Simulation summary

[HSE06 hybrid DFT] ferroelectric orthorhombic hafnium oxide, Mo at the Hf position (Mo_Hf): PL band width W(300 K) for electron capture by the +1 state = 0.71 eV
[r2SCAN meta-GGA] (010) Mg2ZnS3 surface in Cc, top layer MgZnS2, then Mg2S2: average surface stress (f_xx + f_yy)/2 (positive in tension) = 0.0 N/m
[r2SCAN+rVV10 with HSE06 band edges] Al2Te5 in C2/m, Al-site vacancy (V_Al), in the growth that favours it most (remark: further charges may be stable): formation energy (E_F = E_g/2) = 0.69 eV
[r2SCAN meta-GGA] CaSnO2S in P4mm, (110) surface, ending in half a plane of O over CaSnS: surface energy σ = 1.2 J m⁻²